Simulation summary

1. amorphous InGaZnO4 of low density (5.24 g/cm³), O atom (bonded to 4 In; 3.46 Å from the defect) at an O vacancy (charge +2; the missing O was bonded to 1 In and 2 Zn; nearest metals Zn at 2.2 Å, In at 2.4 Å, Zn at 3.0 Å, Ga at 3.1 Å and Ga at 3.2 Å): r²SCAN (remark: such values missed their lab check; a learned potential made the glass) quadrupole coupling C_Q of ¹⁷O -2.75 MHz, field-gradient asymmetry η 0.69